Computed values

At the LDA level, SbAl4PAs4 in R3m shows a calculated bandgap of 0.00 eV.
According to GW (G₀W₀@r²SCAN), C6H4S4 in P-1 (at 0.5 GPa) has a calculated bandgap of 3.49 eV.
At the PET-OMat-S (machine-learned potential) level, InCoGaF6 (indium cobalt gallium fluoride) in C2 shows a compression modulus of 37 GPa.
At the r²SCAN level, BaGe2O5 in C2/m shows a hole effective mass mh* harmonically averaged over directions of 4.402 m₀.